Simulation summary

Co8 In1 Zr3 (P3m1) / DFT-r2SCAN / ΔHf -0.19 eV atom⁻¹
F6 Pa1 Zn1 (Fm-3m) / DFT-r2SCAN / ΔHf -3.51 eV atom⁻¹